Ta3W2 in I4/mmm, on the lattice of Ta3Nb2
functional: r²SCAN+SOC
electronic density of states near the Fermi level (within about 0.2 eV): 0.921 states/eV per atom

ordered Sc0.5In0.5N in Pmn21
functional: PET-OMAD-S (machine-learned potential)
volume: 14.8 Å^3/atom

IrLa2Ca in R3m, under 2 GPa pressure
functional: PBEsol
softest optical mode frequency at q = 0 (negative if unstable): 62.96 cm⁻¹

ZrIn2Ga in P4/mmm
functional: optB86b-vdW
electronic density of states near the Fermi level (within about 0.2 eV): 0.402 states/eV per atom
average electron speed at the Fermi level: 6.462 10⁵ m/s

AgAlSe2 in P42/m
functional: PBEsol
E_form: -0.50 eV per atom

MgIrGa in I4mm, +2% biaxial strain in the (001) plane
functional: PET-OMat-S (machine-learned potential)
remark: without LO-TO splitting
highest optical phonon frequency at Γ: 309 cm⁻¹

Mg2Cu3S4Te in R3m
functional: LDA
electronic density of states near the Fermi level (within about 0.2 eV): 0.600 states/eV per atom

CuNiSr2 in Amm2
functional: PBEsol
remark: without LO-TO splitting
highest optical phonon frequency at Γ: 211 cm⁻¹

RbSbTe2 in R3m
functional: r²SCAN
effective mass of electrons: 0.16 m_0

YKS2 in P-3m1
functional: HSE06
E_form: -2.04 eV per atom

Y3PtZn3Si2 in P-62m
functional: r²SCAN
bulk resistivity at room temperature: 67.1 μΩ·cm

Mn5SSe3Te in R3m
functional: PBEsol+DMFT
remark: not the ground state
maximum long-time d-shell magnetic moment in the paramagnetic phase: 4.544 Bohr magnetons
maximum equal-time d-shell moment: 4.584 Bohr magnetons

NbSn2ScO6 in Amm2
functional: r²SCAN
mh* (harmonic average over directions): 0.599 m_0
shear modulus (VRH average): 37.72 GPa
Hill-averaged Young's modulus: 100.1 GPa
Poisson's ratio (Hill): 0.327
polycrystalline P-wave velocity: 5.135 km/s

ZnSiN2 in I-42d, -0.5% biaxial strain in the (001) plane
functional: DD-r²SCANH
calculated Eg: 5.27 eV

BiLi2Rb4Sb in Amm2, uniaxial strain ε = -3% along [001]
functional: HSE06
largest Sb–ligand distance in the first coordination shell: 2.662 Å
mean strain normal to the load axis: 0.962 %

Al2Cu2ZrY in P-6m2
functional: r²SCAN
calculated density: 5.433 g/cm³
average nearest-neighbor distance: 2.657 Å
unit cell dimension a: 4.302 Å
cell length c: 6.888 Å
⟨d⟩ from the Al site to its 3 NNs: 2.487 Å

ZnNiLa2Si2 in Pmm2
functional: PBEsol
remark: doubtful: it relaxed to a cell whose proportions differ from the given one's by over 8%; without LO-TO splitting
highest optical phonon frequency at Γ: 326 cm⁻¹

HgPd2Zr in Fmmm
functional: HSE06
volume: 17.4 Å^3/atom

Ge3P4 in Fd-3m
functional: PET-OMat-S (machine-learned potential)
E_form: 0.24 eV per atom

GaAgSe2O8 in C2/m
functional: r²SCAN
remark: without LO-TO splitting
highest optical phonon frequency at Γ: 960 cm⁻¹

Rh2Al2Sn in P-3m1
functional: r²SCAN
softest optical mode frequency at q = 0 (negative if unstable): 124.0 cm⁻¹

Ta5Co in Cmmm
functional: PBEsol
polycrystalline P-wave velocity: 4.407 km/s
transverse elastic wave velocity in the polycrystal: 2.158 km/s
Debye temperature (elastic): 284.0 K

Hg2OS in Cm, keeping the Cd2OS lattice
functional: r²SCAN
remark: without LO-TO splitting
highest optical phonon frequency at Γ: 456 cm⁻¹

Y2CN2O2 in P-3m1, +2.25% [11-20]/[1-100] shear strain
functional: SCAN+rVV10
strain energy: 1.286 meV atom⁻¹
shear stress τ: 1.168 GPa

Ga3InNSb3 in P3m1
functional: HSE06
calculated Eg: 0.00 eV

Ga4CO4 in I-4
functional: HSE06
calculated minimum direct band gap: 3.533 eV

Bi2PbCd in I-42d
functional: r²SCAN
volume: 39.8 Å^3/atom

AlAgSr2 in Amm2
functional: MACE-MPA-0 (machine-learned potential)
volume: 33.0 Å^3/atom

ScInGa2N4 in R-3m, -1.2% biaxial strain in the (0001) plane
functional: r²SCAN
volume: 10.5 Å^3/atom

InGa2AlAs4 in C2/m
functional: r²SCAN
unit cell dimension a: 14.27 Å
unit-cell parameter b: 3.812 Å
cell length c: 6.591 Å
calculated density: 6.034 g/cm³
average nearest-neighbor distance: 2.661 Å
lattice angle β of the conventional cell: 116.9 °

Al2SSe2 in C2/m
functional: PET-MAD-S 1.6 (machine-learned potential)
E_form: -1.03 eV per atom

ordered In0.75Ga0.25As0.25Sb0.75 in Pm
functional: PET-OMat-S (machine-learned potential)
remark: without LO-TO splitting
highest optical phonon frequency at Γ: 195 cm⁻¹